[PET-OMAD-S (machine-learned potential)] Mg5LaY2 [I4/mmm]: incompressibility = 37 GPa
[PET-MAD-S 1.6 (machine-learned potential)] Au4Pd3 [Immm]: incompressibility = 134 GPa
[PBEsol] Ta3WCu4Al4 [Cm]: incompressibility = 191 GPa
[PBEsol] Zr2Si [P-62m]: incompressibility = 133 GPa
[PBEsol] Tl5BiTe4 [C2/m]: incompressibility = 26 GPa
[SevenNet-l3i5 (machine-learned potential)] TiTcPtAl [F-43m]: incompressibility = 208 GPa
[SevenNet-l3i5 (machine-learned potential)] VFe4Pt5 [P4/mmm]: incompressibility = 222 GPa
[PET-MAD-S 1.6 (machine-learned potential)] MgCd2Y4Ag [I4mm]: incompressibility = 55 GPa